Computed values

formula	symmetry	system	method	remark	result
hydroxylated (101) surface of α-cristobalite SiO2 with 4.9 single silanol groups nm⁻²	-	etch step (*O)2SiF2 + H2O(g) → (*O)SiF2(OH) + *OH (H2O breaking the Si-O back bond; once the site has reacted with 1 HF), surface area of 1.63 nm² per cell	r2SCAN+rVV10	-	length of the Si–O bond formed in the reaction, in the product geometry 1.60 angstrom; length of the O–H bond formed in the reaction, in the product geometry 0.96 angstrom
the reaction CHC(CF3)O* → CC(CF3)O* + H* on Rh(211)	-	-	rev-vdW-DF2	not checked against measurements	reaction energy with each species adsorbed separately -0.62 eV
the gas-phase reaction TiBr4 → TiBr3 + Br	-	-	a collision-limit estimate on r2SCAN-D4//PBE0-D3(BJ)	not checked against measurements	upper-limit estimate of log10(k∞ / s⁻¹) at T = 200 °C -19.8; upper-limit estimate of log10(k∞ / s⁻¹) at T = 300 °C -13.3; upper-limit estimate of log10(k∞ / s⁻¹) at T = 400 °C -8.7
gas-phase reaction Si(CH3)3(N(CH3)2) + B(OH)(OSiH3)2 → Si(CH3)3(OB(OSiH3)2) + HN(CH3)2	-	second reactant: a molecular model of boron's hydroxyl; surface modeled: silica	transition-state theory with Eckart tunneling on ωB97M-V//ωB97X-D3(BJ)	not checked against measurements; part of the path wasn't followed, so the barrier may be higher	log₁₀ reaction probability per collision (100 °C, high-pressure limit) -12.4; log₁₀ reaction probability per collision (200 °C, high-pressure limit) -11.3; log₁₀ reaction probability per collision (300 °C, high-pressure limit) -10.6; log₁₀ reaction probability per collision (400 °C, high-pressure limit) -10.0
a 7-layer stack of H-MoTe2 in AbA BcB CaC AbA BcB CaC AbA stacking	-	sites lettered from the bottom, anions in capitals	HSE06 on r2SCAN+rVV10 geometries	not checked against measurements	calculated energy gap 1.17 eV
gas-phase dissociative electron attachment e⁻ + GaH2(SiMe3) → GaH2 + SiMe3⁻	-	-	r2SCAN-D4//ωB97X-D3(BJ)	not checked against measurements	thermodynamic threshold (T = 0 K) 2.08 eV
clean TiN(100) vs. amorphous Si3N4 (4.3 NH2/nm², 4.3 NH/nm²)	-	initial uptake of tricarbonyl(trimethylenemethane)ruthenium after the inhibitor pyrrole (100 Pa; a layer with a one-molecule gap in each cell wherever it stays), at 10 Pa precursor	transition-state theory on r2SCAN+rVV10 (no better than guessing on published processes)	this method missed its lab check on sticking probabilities; first steps on ideal surfaces, not a film's selectivity; one patch of a glass that a learned potential made; the limits are for a further step that takes 1 s or no time; the slab has a lower form; this approach missed its lab check on selectivity; uptake on Si3N4 is rough; uptake on TiN(100) is rough	lower limit of log10(uptake rate on TiN(100) / uptake rate on Si3N4) at 150 °C -1.1; lower limit of log10(uptake rate on TiN(100) / uptake rate on Si3N4) at 250 °C -0.9; lower limit of log10(uptake rate on TiN(100) / uptake rate on Si3N4) at 350 °C -0.8; upper bound of the log10 uptake-rate ratio of TiN(100) to Si3N4 at 150 °C 13.8; upper bound of the log10 uptake-rate ratio of TiN(100) to Si3N4 at 250 °C 8.7; upper bound of the log10 uptake-rate ratio of TiN(100) to Si3N4 at 350 °C 7.3
homogeneous gas reaction in which SiHCl3 and Si2H6 swap ligands to yield SiH2Cl2 and SiH3SiH2Cl	-	-	transition-state theory with Eckart tunneling on PW6B95-D3(BJ)//ωB97X-D3(BJ)	not checked against measurements	log10(k∞/cm³ molecule⁻¹ s⁻¹) at 100 °C -37.7; log10(k∞/cm³ molecule⁻¹ s⁻¹) at 200 °C -32.7; log10(k∞/cm³ molecule⁻¹ s⁻¹) at 300 °C -29.4; log10(k∞/cm³ molecule⁻¹ s⁻¹) at 400 °C -27.0
TiO2:Al,Ta (rutile, 4 Al_Ti + 4 Ta_Ti in 8 f.u.)	-	lowest-energy config. found, stress = 0, SG P-421m, ideal rutile axes a ≤ b	PBEsol on r2SCAN+rVV10 geometries	not checked against measurements	average BEC of O along a -2.47 e; average Born dynamical charge of O along b -2.47 e; average dynamical effective charge of oxygen in the c direction -2.61 e
Y3InC	Pm-3m	r2SCAN structure	HSE06 + Boltzmann transport with a constant mean free path	not checked against measurements; its Fermi surface is small, so slight doping could change this greatly	orbital magnetoresistance with the field perpendicular to the current (three-axis average, field × mean free path = 100 T nm) 6.8 %; orbital magnetoresistance with the field perpendicular to the current (three-axis average, field × mean free path = 1000 T nm) 240 %; ordinary (orbital) longitudinal magnetoresistance averaged over three axes at a field–mean-free-path product of 100 T nm 1.6 %; ordinary (orbital) longitudinal magnetoresistance averaged over three axes at a field–mean-free-path product of 1000 T nm 12 %
elementary step CNH* → NH* + C* on the Ni termination of δ-Ni2Si(100) in the b < a < c cell setting	-	-	harmonic transition-state theory on rev-vdW-DF2	this method missed its lab check on barriers	base-10 logarithm of the forward reaction rate constant in s⁻¹ at 200 °C -6.4; base-10 logarithm of the forward reaction rate constant in s⁻¹ at 300 °C -3.1; base-10 logarithm of the forward reaction rate constant in s⁻¹ at 400 °C -0.7; base-10 logarithm of the per-site reverse rate constant in s⁻¹ at 300 °C and unit coverages 4.3
bare Cu(111)	-	(cyclopentadienyl)tris(dimethylamido)hafnium adsorbed on a full inhibitor layer of aniline (bound by aniline → C6H6N* + ½ H2; 5.4 per nm²), less one molecule per cell,, 1.48 nm² cell, gas at 10 Pa	transition-state theory on rev-vdW-DF2//r2SCAN+rVV10	not checked against measurements; with estimated vibrations	log10 of the equilibrium site occupancy (fraction of sites) by the intact molecule at 250 °C, neglecting reactions -10.8
polar orthorhombic (Pca21) HfO2 with Ca on 3.12% of the cation sites and compensating vacancies on 1.56% of the O sites	-	(111) film at +1% biaxial strain, one quasi-random Hf31CaO63 cell, uniform polarization reversal with oxygen crossing the cation planes, through Pbcm	DFT-r2SCAN	the same calculation in r2SCAN+rVV10 missed its lab check; real films switch at far lower fields	Ec,int from the path's maximum slope, forward direction 20.1 MV/cm; intrinsic Ec from the steepest slope of the path (backward) 19.2 MV/cm
gaseous ZnMePh⁺	-	doublet, cation of: methyl(phenyl)zinc	ωB97X-D3(BJ)	-	Hirshfeld atomic charge of Zn 0.59 e; net Hirshfeld charge on the Me ligand -0.10 e; Hirshfeld charge on the phenyl ligand 0.51 e; unpaired spin population on zinc from Hirshfeld analysis 0.06; CH3 spin population (Hirshfeld) 0.03; Hirshfeld spin population on the phenyl ligand 0.91
amorphous HfO2 surface with an OH density of 6.7 nm⁻²	-	reaction C4H10O3P* + H* → C4H10 + HO3P* at a full inhibitor layer of butylphosphonic acid (bound by BuPO3H2 + OH* → PC4H10O3* + H2O; 3.3 per nm²), A = 1.19 nm² per cell	optB88-vdW//r2SCAN+rVV10	r2SCAN+rVV10 missed its lab check on layers' densities and losses; one patch of a glass that a learned potential made; other bonds change too	activation energy Ea 3.36 eV; ΔE_rxn to the adsorbed products 2.15 eV; ΔE_rxn to the separated products 2.86 eV; desorption energy of the gaseous by-product 0.71 eV
(2×1)-reconstructed Si(100) carrying one H on every dimer atom	-	etch step H2O2(g) → H2O (near the surface, with no covalent bond to it) + O (on the site's own Si and its neighbour Si), with the surface's Si-Si (the named bond) parted (the first reaction of H2O2 near the Si-Si dimer bond of (*Ge)(*Si)(*SiH)SiH; Ge in place of one of the site's Si neighbours), surface area of 1.18 nm² per cell	HSE06-D3(BJ)//r2SCAN+rVV10 with a CCSD(T) cluster correction	r2SCAN+rVV10 missed its lab check on barriers; another bond may react more easily	reaction barrier with respect to the adsorbed reactant 1.11 eV; ΔETS (relative to the separated reactants) 0.90 eV; activation barrier in the reverse direction 6.43 eV; effective activation energy Ea,eff (largest uphill climb from any state to a later one) 1.11 eV
gaseous MoCpCl2⁻	-	triplet, anion of: dichloro(cyclopentadienyl)molybdenum	B2GP-PLYP-D3(BJ)//ωB97X-D3(BJ)	-	electronic spin-state splitting E_quintet − E_triplet 0.36 eV
isolated neutral Ti–Mn diatomic system	-	lowest-lying state found, central collision (b = 0), energy in the centre-of-mass frame	scalar-relativistic PBE0	not checked against measurements	closest-approach distance at 1 eV 1.555 angstrom; closest-approach distance at 3 eV 1.415 angstrom; closest-approach distance at 10 eV 1.253 angstrom; closest-approach distance at 30 eV 1.087 angstrom; closest-approach distance at 100 eV 0.875 angstrom; closest-approach distance at 300 eV 0.688 angstrom
amorphous In-Ga-Zn oxide (In:Ga:Zn = 2:1:2)	-	hydroxyl's O at interstitial H (charge +1)	DFT-r2SCAN	such values missed their lab check; a learned potential made the glass; some sites aren't minima in HSE06; some sites include a lasting rearrangement of the glass	average magnitude of C_Q = e²qQ/h for ¹⁷O across 14 sites 4.96 MHz; smallest absolute ¹⁷O NQCC (C_Q) of 14 oxygen sites 3.50 MHz; greatest magnitude of C_Q = e²qQ/h for ¹⁷O among 14 sites 6.64 MHz; 1σ spread in the magnitude of C_Q(¹⁷O) across 14 sites 0.80 MHz; mean abs(C_Q) of ¹⁷O bonded to 2 In and 1 Zn (3 sites) 4.40 MHz; mean abs(C_Q) of ¹⁷O bonded to 1 In and 1 Zn (3 sites) 5.10 MHz
oxygen vacancy in amorphous InGaZnO4 (cooling rate 3 K/ps)	-	sample-averaged value	r2SCAN + transition-state theory	a learned potential made the glass; not checked against measurements	lg(D / cm² s⁻¹) at 100 °C for q = +2 -21.5; lg(D / cm² s⁻¹) at 200 °C for q = +2 -17.1; lg(D / cm² s⁻¹) at 300 °C for q = +2 -14.4; lg(D / cm² s⁻¹) at 400 °C for q = +2 -12.4
gas-phase reaction WF4 + SiH4 → WHF3 + SiH3F	-	-	transition-state theory on ωB97M-V//PBE0-D3(BJ)	not checked against measurements; spin-contaminated; the products need a change of spin; oxidative addition wasn't searched	log10 k_eff (s⁻¹) per molecule at 100 Pa co-reactant pressure and 200 °C -3.1; log10 k_eff (s⁻¹) per molecule at 100 Pa co-reactant pressure and 300 °C -2.1; log10 k_eff (s⁻¹) per molecule at 100 Pa co-reactant pressure and 400 °C -1.3
fluorinated (0001)-oriented alpha-phase Al2O3, fluorine areal density 10.2×10¹⁴ cm⁻²	-	reaction Al* + 3 F* + SiBr4(g) → Al vacancy + AlF2Br(g) + SiFBr3(g) at a top Al atom (originally bonded to 3 F and 3 O), rebuilt surface structure, A_cell = 1.37 nm²	rev-vdW-DF2//r2SCAN+rVV10	r2SCAN+rVV10 missed its lab check on which materials etch; the starting site has a lower form; the surface has many rebuilt forms, and lower ones may exist	overall reaction energy, normalized per atom removed 3.79 eV
reaction [NbF5(OH)]⁻ + HF ⇌ [NbF6]⁻ + H2O in aqueous solution	-	-	PBE0-D3(BJ)/SMD//B3LYP-D4 with no outer waters	not checked against measurements, and ωB97M-V/SMD's mean absolute error on binding constants is 8.1 log units	log_10 K (25 °C) 6.7
a shorted capacitor of polar (Pca21) Hf0.5Zr0.5O2 (001) between Mo(110) electrodes	-	8 cation planes thick, ordered alloy, at -2% biaxial strain, bcc Mo strained to fit the film, abrupt single-domain model, polarization counted from cubic fluorite	PBEsol on r2SCAN+rVV10 geometries	not checked against measurements	out-of-plane electric field E_film (negative if opposed to the polarization P) 0.4 MV/cm
the gas-phase dissociative electron attachment e⁻ + BH2(OtBu) → BH2 + OtBu⁻	-	-	r2SCAN-D4//ωB97X-D3(BJ)	not checked against measurements	thermodynamic threshold (T = 0 K) 4.00 eV
decomposition of SiH3SiH* to SiH3* + SiH* on the Si-terminated (10-11) facet of hexagonal-phase MoSi2	-	-	harmonic transition-state theory on RPBE//rev-vdW-DF2	an earlier saddle may be higher	base-10 logarithm of the per-site reverse rate constant in s⁻¹ at 300 °C and unit coverages 4.3
amorphous In-Ga-Zn oxide (In:Ga:Zn = 4:2:3)	-	Zn atom (neighbours O at 1.91, 1.99, 2.00 and 2.03 Å; nearest metal Zn at 2.76 Å; 2.0 Å from the defect) at an O vacancy (charge +2; the missing O was bonded to 2 In, 1 Ga and 1 Zn; nearest metals Zn at 2.0 Å, In at 2.3 Å, In at 2.4 Å, Ga at 2.5 Å and Ga at 2.7 Å)	HSE06 on r2SCAN geometries	such values missed their lab check; a learned potential made the glass	zinc-67 quadrupolar coupling C_Q 36.8 MHz; EFG tensor asymmetry 0.43
bcc Mo(110) / Al-terminated Cmmm Al2Ti(001) junction	-	written bottom/top, 14:4 surface unit cells matched, mismatch strain up to 2.4%, each crystal twisted by 5° from the previous one (close-packed rows)	DFT-PBEsol	the same calculation in r2SCAN missed its lab check; an idealized interface	W_adh, Al2Ti on Mo 3.87 J m-2
amorphous gallium zinc oxide with an atomic Ga:Zn ratio of 1:2	-	24 Ga atoms, no defects, quench #1	DFT-r2SCAN	such values missed their lab check; a learned potential made the glass	site-averaged absolute value of C_Q for ⁷¹Ga (all Ga sites) 14.7 MHz; mean absolute ⁷¹Ga quadrupolar coupling constant C_Q over the 21 sites coordinated by 4 O atoms 14.7 MHz; mean absolute ⁷¹Ga quadrupolar coupling constant C_Q over the 3 sites coordinated by 5 O atoms 14.9 MHz
single Zn adatom on suspended graphene with a 555-777 divacancy (3 pentagons, 3 heptagons)	-	-	RPBE on r2SCAN+rVV10 geometries	not checked against measurements	Eb for penetration through the sheet, from the landing site 5.69 eV
P-doped silica glass (PSG, atomic P/Si = 1/8, Si32P4O74 supercell)	-	reaction P-O + HF → P-F + H-O of one molecule with one P-O bond, for cleavage of one typical 1.56 Å bond between the P under attack (bound to 4 O) and the departing O (bound to 1 P and 1 Si, bond angle 143°)	PBE0-D3(BJ) on r2SCAN+rVV10 geometries	the same calculation in r2SCAN+rVV10 missed its lab check on reaction energies; the glass is a bond-switching model	ΔrE relative to the infinitely separated molecule and glass, negative if exoergic -0.04 eV
the Nb adatom on Nb/Si-terminated C40 NbSi2(11-20)	-	ideal cut, lowest-energy termination	RPBE + transition-state theory with r2SCAN vibrations	the same calculation in r2SCAN missed its lab check on pure metals' adatoms; a lower path may exist; may not be converged with the cell's size; this ideal face wouldn't be stable in equilibrium	log10 of the defect diffusivity along [001] in cm²/s at 300 °C -28.3; log10(δD_s / cm³ s⁻¹) at 100 °C along [001], stoichiometric crystal -66.5; log10(δD_s / cm³ s⁻¹) at 300 °C along [001], stoichiometric crystal -46.5; log10(δD_s / cm³ s⁻¹) at 400 °C along [001], stoichiometric crystal -40.9